Simulation summary

Calculations on ordered Sc0.75Al0.25N (C2/m) (-0.8% biaxial strain in the (001) plane) with DFT (r2SCAN) (remark: without LO-TO splitting) yield a highest-frequency Γ mode without LO–TO splitting of 692 1/cm.
With MACE-MPA-0 (machine-learned potential), we obtain for Sn2Co2Cu3Ag (Amm2) (remark: without LO-TO splitting) a highest-frequency Γ mode without LO–TO splitting of 204 1/cm.
With bond-order (force field), we obtain for Cd2TeSe (P-4m2) (remark: without LO-TO splitting) a highest-frequency Γ mode without LO–TO splitting of 218 1/cm.
With SevenNet-l3i5 (machine-learned potential), we obtain for Ni2Pd5Co3 (P3m1) (remark: without LO-TO splitting) a highest-frequency Γ mode without LO–TO splitting of 334 1/cm.
Calculations on Ni4SnSi (P-6m2) with SevenNet-l3i5 (machine-learned potential) (remark: without LO-TO splitting) yield a highest-frequency Γ mode without LO–TO splitting of 301 1/cm.
With SevenNet-l3i5 (machine-learned potential), we obtain for CaNa4Te2Cl2 (I4/mmm) (remark: without LO-TO splitting) a highest-frequency Γ mode without LO–TO splitting of 281 1/cm.
Calculations on YAlGa2N4 (Pm) with DFT-PBE (remark: without LO-TO splitting) yield a highest-frequency Γ mode without LO–TO splitting of 697 1/cm.
Calculations on NiSi3P4 (I-42m) (at 6 GPa) with DFT (r2SCAN) (remark: without LO-TO splitting) yield a highest-frequency Γ mode without LO–TO splitting of 536 1/cm.
Calculations on Zn3SSeTe (P3m1) with SevenNet-l3i5 (machine-learned potential) (remark: without LO-TO splitting) yield a highest-frequency Γ mode without LO–TO splitting of 295 1/cm.
With PET-OMat-S (machine-learned potential), we obtain for PtNiSi4 (R-3m) (remark: without LO-TO splitting) a highest-frequency Γ mode without LO–TO splitting of 361 1/cm.
Calculations on TaScBa2O6 (P4/mmm) with AM05 (remark: without LO-TO splitting) yield a highest-frequency Γ mode without LO–TO splitting of 752 1/cm.
Calculations on ordered Na0.75Li0.25S (P-6m2) with DFT-PBEsol (remark: without LO-TO splitting) yield a highest-frequency Γ mode without LO–TO splitting of 467 1/cm.